Simulation summary

low-density a-InGaZnO4 (ρ = 5.53 g/cm³), nearest metal to an H on metal at an O vacancy holding two H (charge 0) by r²SCAN (remark: such values missed their lab check; a learned potential made the glass; some sites include a lasting rearrangement of the glass) → magnitude of the strongest ⁷¹Ga NMR quadrupolar coupling C_Q among 6 such Ga sites 24.4 MHz, ⁷¹Ga NMR C_Q magnitude spread (1σ, 6 sites where that atom is Ga) 6.3 MHz